Within r2SCAN+U, TiRuO₄ (space group P2₁/c) is found to have a maximum magnetic moment on an individual atom of 0.98 μB, a J_s of 0.00 T and a FM stabilisation energy against the most favourable competing order of -166 meV per magnetic atom.